crystal & case & theory & remark & change in adsorbate binding energy from the clean surface (positive = weakened, negative = strengthened) [eV] \\
\hline
HCO adsorbed on the (321) face of molybdenum already covered with 2.4 cyclopentadienyl ligands per square nanometer & 1.67 nm² cell & RPBE//rev-vdW-DF2 & the same calculation in rev-vdW-DF2 missed its lab check on clean surfaces; the layer rearranges into a lower form than its reference; the clean surface's cell may differ in width & 0.24 \\
atomic H on acac-precovered Ru(10$\bar{1}$5) (2.4 acac/nm²) & 1.69 nm² cell, acac: acetylacetonate & rev-vdW-DF2 & this method missed its lab check on clean surfaces; the clean surface's cell may differ in width & 0.10 \\